Relaxed structures from a DFT study of interstitial Li at the Si core of the basal 90° Shockley partial in SiC (P63mc)

They can include metastable forms and reference structures, such as a clean host or a free molecule. Learned potentials proposed many of the starting structures, and made any amorphous part.

The defect in the dipole's cell (C448LiSi448, charge -1), relaxed in r2SCAN:
897
Lattice="19.5304 -20.1947 -1.4829 17.7455 20.1947 1.5496 0 0 12.3107" pbc="T T T"
C 7.014 -2.981 -0.083
Si 5.337 -2.255 -0.098
C 19.113 -17.969 -0.007
Si 20.906 -17.345 -0.017
C 20.989 -15.45 0.002
C 15.695 -15.424 0.013
Si 17.465 -14.803 0.011
Si 22.779 -14.826 0.003
C 17.502 -12.908 0.024
C 22.818 -12.919 0.024
Si 15.736 -12.279 0.027
Si 21.042 -12.286 0.025
Si 26.39 -12.312 0.044
C 10.429 -10.42 0.029
C 15.737 -10.398 0.039
C 21.052 -10.391 0.039
C 26.401 -10.393 0.047
Si 13.962 -9.783 0.039
Si 19.271 -9.761 0.041
Si 24.62 -9.745 0.044
C 8.648 -7.955 0.006
Si 10.42 -7.362 0.038
C 31.823 -5.317 0.044
Si 6.937 -4.856 -0.031
C 33.756 -2.813 0.024
C 28.199 -2.594 0.05
Si 31.993 -2.139 0.029
C 13.94 -7.903 0.052
C 19.248 -7.864 0.054
C 24.617 -7.826 0.051
C 29.978 -7.824 0.055
Si 15.694 -7.261 0.057
Si 21.018 -7.23 0.055
Si 26.402 -7.175 0.053
C 10.412 -5.511 0.06
C 15.641 -5.376 0.076
C 20.96 -5.339 0.066
C 26.389 -5.244 0.056
Si 12.137 -4.822 0.08
Si 17.387 -4.727 0.075
Si 22.723 -4.686 0.072
Si 28.227 -4.612 0.106
C 12.082 -2.936 0.124
C 17.269 -2.835 0.09
C 22.609 -2.797 0.074
Si 15.475 -2.219 0.108
Si 20.779 -2.181 0.079
Si 26.145 -1.999 0.129
C 15.244 -0.334 0.133
C 20.548 -0.301 0.085
C 25.77 -0.197 0.116
Si 18.752 0.324 0.094
Si 24.006 0.376 0.09
Si 10.319 -2.41 0.152
Si 13.421 0.278 0.186
C 9.895 -0.575 0.448
C 8.309 -0.56 1.102
Si 7.892 -2.393 1.442
C 2.939 -0.318 1.429
Si 4.763 0.293 1.375
C 4.942 2.184 1.438
Si 6.78 2.768 1.441
Si 18.249 -17.333 1.535
C 23.661 -15.47 1.537
C 18.334 -15.44 1.547
Si 20.113 -14.812 1.545
Si 7.768 -7.355 1.539
C 7.781 -5.498 1.522
C 4.443 -2.877 1.454
Si 2.72 -2.214 1.463
C 34.901 -0.291 1.545
C 29.67 -0.184 1.51
Si 36.695 0.333 1.535
Si 31.431 0.384 1.539
C 6.822 4.678 1.495
Si 10.433 10.439 1.543
C 15.804 12.309 1.536
C 21.102 12.282 1.536
Si 17.589 12.931 1.533
Si 22.874 12.884 1.536
Si 12.249 12.977 1.536
C 17.651 14.823 1.517
C 22.912 14.761 1.515
Si 14.112 15.488 1.52
Si 19.441 15.451 1.509
C 19.564 17.348 1.482
Si 17.821 17.996 1.491
Si 14.833 -14.781 1.554
C 14.86 -12.895 1.564
C 20.154 -12.912 1.561
C 25.49 -12.943 1.576
Si 13.091 -12.278 1.566
Si 18.383 -12.284 1.565
Si 23.714 -12.293 1.568
C 13.089 -10.409 1.575
C 18.389 -10.394 1.577
C 23.727 -10.386 1.579
Si 11.313 -9.813 1.571
Si 16.612 -9.767 1.58
Si 21.942 -9.753 1.58
Si 27.293 -9.744 1.59
C 11.302 -7.949 1.578
C 16.586 -7.876 1.594
C 21.927 -7.849 1.591
C 27.3 -7.814 1.592
Si 13.052 -7.302 1.592
Si 18.349 -7.243 1.596
Si 23.705 -7.205 1.593
Si 29.089 -7.179 1.6
C 13.017 -5.427 1.615
C 18.289 -5.356 1.61
C 23.662 -5.307 1.6
C 29.117 -5.249 1.614
Si 9.543 -4.921 1.601
Si 14.749 -4.754 1.619
Si 20.046 -4.711 1.609
Si 30.948 -4.652 1.587
Si 25.441 -4.632 1.606
C 14.646 -2.861 1.646
C 19.923 -2.82 1.618
C 31.017 -2.76 1.569
C 25.324 -2.742 1.628
Si 18.116 -2.2 1.628
Si 34.684 -2.183 1.559
Si 23.461 -2.141 1.621
Si 29.229 -2.019 1.572
C 17.902 -0.316 1.637
C 23.174 -0.274 1.626
Si 21.393 0.34 1.623
C 10.507 2.085 1.644
C 15.93 2.202 1.633
C 21.236 2.232 1.608
C 31.597 2.276 1.554
C 26.428 2.387 1.598
Si 12.3 2.769 1.638
Si 17.694 2.838 1.616
Si 22.982 2.875 1.603
Si 33.363 2.88 1.554
Si 28.167 3.009 1.563
C 12.235 4.673 1.597
C 17.61 4.727 1.594
C 22.916 4.761 1.587
C 28.18 4.866 1.568
Si 8.628 5.289 1.559
Si 14.019 5.332 1.593
Si 19.378 5.364 1.588
Si 24.667 5.421 1.583
Si 29.948 5.443 1.568
C 8.637 7.222 1.553
C 13.991 7.24 1.572
C 19.338 7.258 1.572
C 24.642 7.296 1.574
C 29.956 7.317 1.576
Si 12.205 7.865 1.566
Si 17.559 7.879 1.57
Si 22.871 7.889 1.571
Si 28.179 7.913 1.575
C 12.208 9.779 1.55
C 17.552 9.771 1.555
C 22.857 9.764 1.559
Si 15.779 10.407 1.551
Si 21.091 10.394 1.553
Si 26.398 10.374 1.566
C 9.558 -3.09 1.663
Si 12.864 -2.261 1.672
Si 16.095 0.309 1.661
Si 26.646 0.524 1.677
C 12.571 -0.378 1.753
Si 10.702 0.184 1.886
Si 7.493 0.206 2.751
C 5.624 -0.36 2.884
Si 6.937 -4.856 3.046
C 7.014 -2.981 2.995
Si 5.337 -2.255 2.98
Si 2.081 0.321 2.979
Si 28.805 0.535 3.033
C 7.686 2.105 2.97
C 2.248 2.214 2.999
Si 4.059 2.827 2.986
Si 5.932 5.334 3.036
Si 22.074 15.42 3.046
C 16.909 17.362 3.036
C 19.112 -17.969 3.071
Si 20.906 -17.345 3.06
C 20.989 -15.45 3.079
C 15.695 -15.424 3.091
Si 17.464 -14.803 3.089
Si 22.779 -14.826 3.081
C 17.502 -12.908 3.101
C 22.817 -12.919 3.102
Si 15.736 -12.279 3.105
Si 21.043 -12.286 3.102
Si 26.39 -12.312 3.122
C 10.429 -10.42 3.107
C 15.737 -10.398 3.116
C 21.053 -10.39 3.116
C 26.401 -10.393 3.125
Si 13.962 -9.783 3.117
Si 19.271 -9.76 3.119
Si 24.62 -9.743 3.121
C 8.648 -7.955 3.083
C 13.94 -7.903 3.13
C 19.249 -7.863 3.131
C 24.617 -7.826 3.129
C 29.98 -7.828 3.135
Si 10.42 -7.362 3.116
Si 15.694 -7.261 3.135
Si 21.02 -7.228 3.132
Si 26.401 -7.168 3.132
C 10.412 -5.511 3.138
C 20.963 -5.338 3.143
C 31.826 -5.319 3.124
C 26.386 -5.248 3.135
Si 22.731 -4.686 3.144
Si 28.184 -4.554 3.135
C 33.752 -2.813 3.101
C 28.175 -2.588 3.113
Si 31.982 -2.14 3.104
C 32.266 -0.261 3.081
Si 34.05 0.348 3.084
C 34.216 2.24 3.09
C 23.855 2.26 3.141
C 29.012 2.399 3.095
Si 9.544 2.693 3.136
Si 20.35 2.852 3.146
Si 30.765 2.935 3.096
Si 25.571 2.954 3.136
C 9.528 4.628 3.115
C 14.932 4.711 3.137
C 20.27 4.739 3.129
C 25.544 4.825 3.122
C 30.817 4.815 3.105
Si 11.32 5.297 3.127
Si 16.708 5.353 3.13
Si 22.03 5.379 3.124
Si 27.302 5.456 3.11
C 11.311 7.221 3.107
C 16.67 7.252 3.111
C 21.994 7.267 3.112
C 27.295 7.322 3.113
Si 9.532 7.867 3.092
Si 14.886 7.873 3.109
Si 20.221 7.881 3.109
Si 25.52 7.905 3.112
C 9.539 9.791 3.082
C 14.884 9.772 3.093
C 20.208 9.766 3.095
C 25.511 9.769 3.105
Si 13.108 10.417 3.088
Si 18.441 10.402 3.091
Si 23.74 10.381 3.096
C 13.131 12.328 3.076
C 18.461 12.298 3.074
C 23.741 12.256 3.08
Si 14.926 12.945 3.073
Si 20.238 12.917 3.071
C 14.985 14.839 3.061
C 20.294 14.806 3.052
Si 16.787 15.466 3.054
C 15.641 -5.377 3.154
Si 12.137 -4.822 3.158
Si 17.387 -4.727 3.152
C 12.082 -2.936 3.202
C 17.269 -2.836 3.167
C 22.603 -2.797 3.154
Si 10.319 -2.41 3.23
Si 15.475 -2.219 3.185
Si 20.779 -2.182 3.158
Si 26.207 -2.045 3.158
C 15.244 -0.334 3.21
C 20.547 -0.302 3.162
C 25.781 -0.219 3.193
Si 18.753 0.324 3.171
Si 24.018 0.366 3.167
C 13.24 2.171 3.189
C 18.594 2.216 3.156
Si 15.014 2.818 3.168
Si 13.421 0.278 3.263
C 9.895 -0.575 3.526
C 8.309 -0.56 4.18
C 4.443 -2.877 4.532
Si 7.892 -2.393 4.52
Si 2.72 -2.214 4.54
C 2.94 -0.318 4.507
Si 4.763 0.293 4.453
C 4.942 2.184 4.516
Si 6.78 2.768 4.519
Si 18.249 -17.334 4.613
C 23.661 -15.47 4.615
C 18.334 -15.441 4.625
Si 14.833 -14.781 4.632
Si 20.113 -14.812 4.622
C 14.859 -12.895 4.642
C 20.154 -12.912 4.638
Si 13.091 -12.278 4.644
Si 18.383 -12.284 4.642
Si 23.714 -12.292 4.645
Si 11.313 -9.813 4.649
Si 7.768 -7.355 4.616
C 7.781 -5.498 4.6
C 31.012 -2.757 4.645
Si 34.682 -2.183 4.635
Si 29.219 -2.02 4.639
C 34.899 -0.291 4.622
C 29.661 -0.183 4.587
Si 36.694 0.333 4.613
Si 31.425 0.383 4.616
C 31.596 2.275 4.632
Si 33.362 2.88 4.631
Si 28.166 3.006 4.641
C 6.822 4.678 4.573
C 28.18 4.865 4.646
Si 8.627 5.288 4.636
Si 29.948 5.442 4.646
C 8.637 7.221 4.63
C 19.338 7.258 4.65
Si 12.206 7.865 4.644
Si 17.559 7.879 4.648
Si 22.87 7.89 4.648
C 12.209 9.778 4.628
C 17.552 9.77 4.632
C 22.857 9.764 4.637
Si 10.433 10.438 4.623
Si 15.779 10.407 4.629
Si 21.091 10.394 4.631
Si 26.398 10.374 4.644
C 15.804 12.308 4.614
C 21.102 12.282 4.614
Si 17.589 12.931 4.611
Si 22.874 12.884 4.614
Si 12.25 12.976 4.614
C 17.652 14.823 4.594
C 22.912 14.761 4.592
Si 14.111 15.488 4.599
Si 19.441 15.451 4.587
C 19.564 17.348 4.559
Si 17.821 17.996 4.569
C 18.02 19.892 4.553
C 25.49 -12.943 4.654
C 13.088 -10.409 4.653
C 18.389 -10.394 4.655
C 23.727 -10.386 4.657
Si 16.612 -9.767 4.658
Si 21.942 -9.752 4.657
Si 27.293 -9.742 4.667
C 11.301 -7.949 4.656
C 16.587 -7.876 4.671
C 21.928 -7.849 4.668
C 27.299 -7.813 4.669
Si 13.052 -7.302 4.67
Si 18.349 -7.243 4.673
Si 23.706 -7.204 4.669
Si 29.084 -7.164 4.668
C 13.017 -5.427 4.692
C 18.29 -5.356 4.687
C 23.663 -5.307 4.678
C 29.1 -5.231 4.663
Si 9.543 -4.921 4.678
Si 14.749 -4.754 4.697
Si 20.048 -4.711 4.685
Si 30.935 -4.65 4.658
Si 25.443 -4.632 4.677
C 9.558 -3.09 4.741
C 14.647 -2.86 4.723
C 19.92 -2.821 4.695
C 25.338 -2.743 4.686
Si 12.864 -2.261 4.749
Si 18.115 -2.2 4.705
Si 23.473 -2.143 4.689
C 17.901 -0.316 4.714
C 23.175 -0.276 4.701
Si 16.095 0.309 4.738
Si 21.395 0.339 4.698
C 10.507 2.085 4.722
C 15.929 2.202 4.71
C 21.237 2.232 4.685
C 26.427 2.385 4.675
Si 12.3 2.769 4.716
Si 17.694 2.838 4.694
Si 22.983 2.874 4.679
C 12.235 4.673 4.675
C 17.61 4.727 4.671
C 22.917 4.761 4.664
Si 14.019 5.332 4.671
Si 19.378 5.365 4.665
Si 24.666 5.422 4.66
C 13.992 7.24 4.65
C 24.642 7.297 4.652
C 29.955 7.317 4.653
Si 28.179 7.913 4.653
C 12.571 -0.378 4.83
Si 26.636 0.518 4.75
Si 10.702 0.184 4.964
Si 7.493 0.206 5.828
C 5.624 -0.36 5.962
C 7.686 2.105 6.048
C 19.112 -17.969 6.148
Si 20.906 -17.345 6.138
Si 6.937 -4.856 6.124
C 7.014 -2.981 6.073
Si 5.337 -2.255 6.058
Si 2.081 0.321 6.056
Si 28.798 0.534 6.113
C 2.248 2.214 6.076
Si 4.059 2.827 6.064
Si 5.932 5.334 6.114
Si 20.238 12.916 6.149
C 14.987 14.839 6.138
C 20.294 14.806 6.129
Si 22.075 15.42 6.123
Si 16.788 15.466 6.131
C 16.908 17.362 6.113
C 20.989 -15.45 6.157
C 15.695 -15.424 6.168
Si 17.464 -14.803 6.167
Si 22.779 -14.826 6.158
C 17.502 -12.908 6.179
C 22.818 -12.919 6.179
Si 15.736 -12.279 6.182
Si 21.043 -12.286 6.18
Si 26.39 -12.312 6.199
C 10.429 -10.42 6.185
C 15.737 -10.398 6.194
C 21.053 -10.39 6.193
C 26.401 -10.393 6.202
Si 13.962 -9.783 6.194
Si 19.271 -9.76 6.196
Si 24.62 -9.743 6.198
C 8.648 -7.955 6.161
C 13.94 -7.903 6.207
C 19.249 -7.863 6.209
C 24.617 -7.826 6.207
C 29.98 -7.828 6.204
Si 10.42 -7.362 6.194
Si 15.694 -7.261 6.213
Si 21.02 -7.228 6.209
Si 26.401 -7.168 6.207
C 10.412 -5.511 6.216
C 15.641 -5.377 6.231
C 20.963 -5.338 6.22
C 31.826 -5.319 6.194
C 26.386 -5.248 6.213
Si 12.137 -4.822 6.235
Si 17.387 -4.727 6.229
Si 22.731 -4.686 6.217
Si 28.184 -4.553 6.19
C 17.269 -2.835 6.245
C 22.602 -2.797 6.224
C 33.751 -2.812 6.177
C 28.174 -2.587 6.192
Si 20.778 -2.181 6.231
Si 31.981 -2.14 6.176
Si 26.205 -2.044 6.215
C 20.546 -0.302 6.238
C 32.263 -0.261 6.158
Si 18.752 0.324 6.248
Si 34.048 0.348 6.161
Si 24.013 0.366 6.241
C 18.594 2.217 6.233
C 34.215 2.24 6.168
C 23.854 2.26 6.219
C 29.01 2.397 6.173
Si 9.544 2.693 6.214
Si 15.014 2.818 6.246
Si 20.349 2.852 6.222
Si 30.764 2.934 6.173
Si 25.57 2.955 6.211
C 9.528 4.628 6.193
C 14.932 4.711 6.214
C 20.27 4.739 6.206
C 25.544 4.826 6.199
C 30.816 4.814 6.182
Si 11.32 5.297 6.205
Si 16.708 5.353 6.207
Si 22.03 5.379 6.201
Si 27.302 5.456 6.188
C 11.311 7.221 6.184
C 16.67 7.252 6.189
C 21.994 7.267 6.189
C 27.295 7.322 6.19
Si 9.532 7.867 6.17
Si 14.886 7.873 6.186
Si 20.221 7.881 6.186
Si 25.52 7.904 6.189
C 9.538 9.789 6.159
C 14.884 9.772 6.17
C 20.208 9.766 6.172
C 25.511 9.769 6.183
Si 13.109 10.417 6.165
Si 18.441 10.402 6.168
Si 23.74 10.381 6.174
C 13.133 12.327 6.153
C 18.461 12.298 6.152
C 23.741 12.256 6.157
Si 14.927 12.945 6.151
C 12.082 -2.936 6.279
Si 10.319 -2.41 6.308
Si 15.475 -2.219 6.263
C 15.244 -0.334 6.288
C 25.773 -0.22 6.267
Si 13.421 0.278 6.341
C 13.24 2.171 6.266
C 9.895 -0.575 6.604
C 8.309 -0.56 7.258
Si 4.763 0.293 7.53
C 4.443 -2.877 7.609
Si 7.892 -2.393 7.598
Si 2.72 -2.214 7.618
C 2.939 -0.318 7.584
C 4.942 2.184 7.593
Si 6.779 2.768 7.597
C 19.564 17.348 7.637
Si 17.821 17.996 7.646
C 18.02 19.892 7.63
Si 18.25 -17.333 7.69
C 23.661 -15.47 7.693
C 18.334 -15.44 7.702
Si 14.833 -14.781 7.71
Si 20.113 -14.812 7.7
C 14.859 -12.895 7.72
C 20.154 -12.912 7.716
C 25.49 -12.943 7.731
Si 13.091 -12.278 7.721
Si 18.383 -12.284 7.719
Si 23.714 -12.293 7.723
C 13.088 -10.409 7.73
C 18.389 -10.394 7.732
C 23.727 -10.386 7.734
Si 11.313 -9.813 7.726
Si 16.612 -9.767 7.735
Si 21.942 -9.753 7.735
Si 27.293 -9.744 7.744
C 11.302 -7.949 7.733
C 16.586 -7.876 7.749
C 21.927 -7.849 7.746
C 27.3 -7.814 7.746
Si 7.768 -7.355 7.694
Si 13.052 -7.302 7.748
Si 18.349 -7.243 7.75
Si 23.705 -7.205 7.745
Si 29.089 -7.179 7.737
C 7.781 -5.498 7.678
C 29.116 -5.249 7.712
Si 30.948 -4.652 7.729
Si 25.441 -4.632 7.749
C 31.016 -2.759 7.722
C 25.32 -2.742 7.744
Si 34.684 -2.183 7.71
Si 29.226 -2.019 7.709
C 34.9 -0.291 7.698
C 29.661 -0.183 7.668
Si 36.695 0.333 7.689
Si 31.425 0.384 7.694
C 31.596 2.275 7.709
Si 33.362 2.88 7.709
Si 28.165 3.007 7.718
C 6.822 4.678 7.651
C 17.61 4.727 7.749
C 22.916 4.762 7.742
C 28.179 4.865 7.724
Si 8.627 5.288 7.714
Si 14.019 5.332 7.748
Si 19.378 5.364 7.743
Si 24.666 5.422 7.738
Si 29.948 5.442 7.723
C 8.637 7.221 7.708
C 13.992 7.24 7.728
C 19.338 7.258 7.727
C 24.642 7.297 7.73
C 29.955 7.317 7.731
Si 12.206 7.865 7.721
Si 17.559 7.879 7.725
Si 22.871 7.889 7.726
Si 28.179 7.913 7.73
C 12.209 9.778 7.706
C 17.552 9.77 7.71
C 22.857 9.764 7.714
Si 10.433 10.438 7.696
Si 15.779 10.407 7.706
Si 21.091 10.394 7.709
Si 26.398 10.374 7.722
C 15.804 12.308 7.692
C 21.102 12.282 7.691
Si 17.589 12.931 7.688
Si 22.874 12.884 7.692
Si 12.25 12.976 7.689
C 17.652 14.823 7.672
C 22.912 14.761 7.67
Si 14.111 15.488 7.673
Si 19.441 15.451 7.664
C 13.017 -5.427 7.77
C 18.289 -5.356 7.764
C 23.662 -5.307 7.756
Si 9.543 -4.921 7.756
Si 14.749 -4.754 7.775
Si 20.046 -4.711 7.761
C 9.558 -3.09 7.819
C 14.647 -2.86 7.801
C 19.923 -2.82 7.772
Si 12.864 -2.261 7.827
Si 18.116 -2.2 7.783
Si 23.458 -2.14 7.758
C 17.902 -0.316 7.792
C 23.169 -0.274 7.777
Si 16.095 0.309 7.816
Si 21.39 0.34 7.774
Si 26.636 0.523 7.81
C 10.507 2.085 7.799
C 15.93 2.202 7.788
C 21.235 2.232 7.762
C 26.426 2.388 7.75
Si 12.3 2.769 7.794
Si 17.694 2.838 7.771
Si 22.981 2.876 7.755
C 12.235 4.673 7.752
C 12.571 -0.378 7.908
Si 10.702 0.184 8.042
Si 7.493 0.206 8.906
C 5.624 -0.36 9.04
Si 5.337 -2.255 9.135
Si 2.081 0.321 9.134
C 7.686 2.105 9.125
Si 4.059 2.827 9.141
C 19.113 -17.969 9.226
Si 20.906 -17.345 9.216
C 20.989 -15.45 9.235
C 15.696 -15.423 9.246
Si 17.465 -14.802 9.244
Si 22.779 -14.826 9.236
C 8.648 -7.955 9.239
Si 6.937 -4.856 9.202
Si 28.226 -4.612 9.22
C 7.014 -2.981 9.15
Si 26.136 -1.994 9.241
C 32.268 -0.26 9.234
Si 34.052 0.349 9.238
Si 28.795 0.534 9.195
C 2.248 2.214 9.154
C 34.216 2.241 9.245
Si 5.932 5.334 9.191
Si 9.532 7.867 9.247
C 9.539 9.791 9.236
C 14.884 9.772 9.248
C 20.208 9.766 9.25
Si 13.108 10.417 9.243
Si 18.441 10.402 9.246
C 13.131 12.328 9.231
C 18.461 12.298 9.23
C 23.741 12.256 9.235
Si 14.926 12.945 9.228
Si 20.238 12.916 9.227
C 14.985 14.839 9.215
C 20.294 14.806 9.207
Si 22.075 15.42 9.201
Si 16.787 15.466 9.208
C 16.909 17.362 9.189
C 17.502 -12.907 9.257
C 22.818 -12.919 9.257
Si 15.736 -12.279 9.26
Si 21.042 -12.286 9.257
Si 26.39 -12.312 9.277
C 10.429 -10.42 9.262
C 15.737 -10.398 9.271
C 21.052 -10.391 9.271
C 26.401 -10.393 9.28
Si 13.962 -9.783 9.272
Si 19.271 -9.761 9.274
Si 24.62 -9.745 9.275
C 13.94 -7.903 9.285
C 19.248 -7.864 9.286
C 24.617 -7.826 9.284
C 29.978 -7.824 9.285
Si 10.42 -7.362 9.271
Si 15.694 -7.261 9.29
Si 21.018 -7.23 9.286
Si 26.402 -7.175 9.286
C 10.412 -5.511 9.293
C 15.641 -5.376 9.309
C 20.96 -5.339 9.297
C 31.822 -5.317 9.274
C 26.389 -5.243 9.292
Si 12.138 -4.822 9.313
Si 17.387 -4.727 9.307
Si 22.723 -4.686 9.289
C 17.269 -2.835 9.323
C 22.608 -2.797 9.305
C 33.756 -2.813 9.254
C 28.197 -2.593 9.259
Si 15.475 -2.219 9.341
Si 20.779 -2.18 9.311
Si 31.992 -2.139 9.251
C 20.547 -0.301 9.317
C 25.76 -0.196 9.338
Si 18.752 0.324 9.326
Si 24 0.377 9.316
C 13.24 2.171 9.344
C 18.594 2.217 9.311
C 23.85 2.265 9.296
C 29.009 2.397 9.251
Si 9.544 2.693 9.292
Si 15.014 2.818 9.323
Si 20.349 2.852 9.3
Si 30.764 2.934 9.25
Si 25.57 2.953 9.29
C 9.528 4.628 9.271
C 14.932 4.711 9.292
C 20.27 4.739 9.284
C 25.544 4.824 9.278
C 30.816 4.814 9.26
Si 11.32 5.297 9.282
Si 16.708 5.353 9.285
Si 22.03 5.38 9.279
Si 27.301 5.455 9.266
C 11.311 7.221 9.262
C 16.67 7.252 9.267
C 21.994 7.267 9.267
C 27.294 7.322 9.268
Si 14.886 7.873 9.264
Si 20.221 7.882 9.264
Si 25.52 7.904 9.267
C 25.511 9.769 9.261
Si 23.74 10.381 9.252
C 12.082 -2.936 9.357
Si 10.319 -2.41 9.385
C 15.244 -0.334 9.366
Si 13.421 0.278 9.419
C 9.895 -0.575 9.681
C 8.309 -0.56 10.335
Si 4.763 0.293 10.608
C 4.443 -2.877 10.687
Si 7.892 -2.393 10.675
Si 2.72 -2.214 10.696
C 2.939 -0.318 10.662
C 29.676 -0.168 10.746
C 4.942 2.184 10.671
Si 6.78 2.768 10.674
C 6.822 4.678 10.728
C 17.651 14.823 10.75
C 22.912 14.761 10.748
Si 19.441 15.451 10.742
C 19.564 17.348 10.715
Si 17.821 17.996 10.723
C 18.02 19.892 10.707
Si 18.25 -17.333 10.768
C 23.661 -15.47 10.77
C 18.334 -15.44 10.78
Si 14.833 -14.781 10.787
Si 20.113 -14.812 10.778
C 14.86 -12.895 10.797
C 20.154 -12.912 10.794
C 25.49 -12.943 10.809
Si 13.091 -12.278 10.799
Si 18.384 -12.284 10.797
Si 23.714 -12.293 10.8
C 13.089 -10.409 10.808
C 18.389 -10.394 10.81
C 23.726 -10.386 10.812
Si 11.313 -9.813 10.804
Si 16.612 -9.767 10.813
Si 21.94 -9.756 10.813
Si 27.293 -9.745 10.822
C 11.302 -7.949 10.811
C 16.586 -7.876 10.827
C 21.923 -7.853 10.824
C 27.299 -7.815 10.824
Si 7.768 -7.355 10.772
Si 13.052 -7.302 10.825
Si 18.349 -7.243 10.828
Si 23.698 -7.218 10.825
Si 29.086 -7.173 10.824
C 7.781 -5.498 10.755
C 13.017 -5.427 10.848
C 18.29 -5.356 10.842
C 23.637 -5.32 10.833
C 29.1 -5.231 10.819
Si 9.543 -4.921 10.834
Si 20.046 -4.711 10.84
Si 25.388 -4.678 10.833
Si 30.943 -4.652 10.813
Li 27.252 -3.266 10.819
C 31.037 -2.759 10.8
C 25.34 -2.742 10.841
Si 34.684 -2.182 10.79
Si 23.46 -2.138 10.845
Si 29.29 -1.991 10.794
C 34.9 -0.291 10.777
Si 36.695 0.333 10.768
Si 31.438 0.391 10.772
C 21.236 2.232 10.841
C 31.599 2.279 10.787
C 26.427 2.382 10.829
Si 17.694 2.838 10.849
Si 22.98 2.878 10.834
Si 33.365 2.882 10.786
Si 28.165 3.006 10.796
C 12.235 4.673 10.83
C 17.61 4.727 10.827
C 22.916 4.763 10.82
C 28.179 4.864 10.802
Si 8.628 5.289 10.792
Si 14.019 5.332 10.826
Si 19.378 5.365 10.821
Si 24.666 5.421 10.816
Si 29.948 5.442 10.801
C 8.637 7.222 10.786
C 13.991 7.24 10.805
C 19.338 7.258 10.805
C 24.642 7.296 10.807
C 29.955 7.317 10.809
Si 12.205 7.865 10.799
Si 17.559 7.879 10.803
Si 22.871 7.889 10.804
Si 28.179 7.913 10.808
C 12.208 9.779 10.783
C 17.552 9.771 10.788
C 22.857 9.764 10.792
Si 10.433 10.439 10.776
Si 15.779 10.407 10.784
Si 21.091 10.394 10.786
Si 26.398 10.374 10.799
C 15.804 12.309 10.769
C 21.102 12.282 10.769
Si 17.589 12.931 10.766
Si 22.874 12.884 10.769
Si 12.249 12.977 10.767
Si 14.111 15.488 10.752
Si 14.749 -4.754 10.852
C 9.558 -3.09 10.896
C 14.647 -2.86 10.879
C 19.923 -2.82 10.851
Si 12.864 -2.261 10.905
Si 18.116 -2.2 10.861
C 17.902 -0.316 10.87
C 23.174 -0.274 10.857
Si 16.095 0.309 10.894
Si 21.391 0.34 10.854
Si 26.645 0.515 10.892
C 10.507 2.085 10.877
C 15.93 2.202 10.866
Si 12.3 2.769 10.871
C 12.572 -0.378 10.986
Si 10.702 0.184 11.119
Si 7.493 0.206 11.984
C 5.624 -0.36 12.117
Si 2.081 0.321 12.212
C 7.686 2.105 12.203
C 2.248 2.214 12.231
Si 4.059 2.827 12.219
C 32.271 -0.26 12.314
Si 34.053 0.349 12.317
Si 28.802 0.534 12.277
C 34.217 2.241 12.323
C 29.011 2.398 12.329
Si 30.765 2.935 12.329
C 9.528 4.628 12.348
C 30.817 4.815 12.338
Si 5.932 5.334 12.269
Si 27.302 5.456 12.343
C 11.311 7.222 12.339
C 16.67 7.252 12.345
C 21.994 7.267 12.345
C 27.294 7.322 12.346
Si 9.532 7.867 12.325
Si 14.886 7.873 12.342
Si 20.221 7.882 12.342
Si 25.52 7.905 12.345
C 9.539 9.791 12.315
C 14.884 9.772 12.326
C 20.208 9.766 12.328
C 25.511 9.769 12.338
Si 13.108 10.418 12.321
Si 18.441 10.403 12.324
Si 23.74 10.381 12.329
C 13.131 12.329 12.309
C 18.461 12.298 12.307
C 23.741 12.256 12.313
Si 14.925 12.945 12.306
Si 20.238 12.917 12.304
C 14.984 14.84 12.293
C 20.294 14.806 12.285
Si 22.074 15.42 12.279
Si 16.787 15.466 12.286
C 16.909 17.362 12.268
C 13.24 2.171 12.422
C 18.594 2.217 12.389
C 23.852 2.264 12.374
Si 9.544 2.693 12.369
Si 15.014 2.818 12.401
Si 20.349 2.852 12.379
Si 25.571 2.952 12.368
C 14.932 4.711 12.37
C 20.27 4.739 12.362
C 25.544 4.824 12.355
Si 11.32 5.298 12.36
Si 16.708 5.353 12.363
Si 22.03 5.38 12.358
C 18.02 19.892 13.786
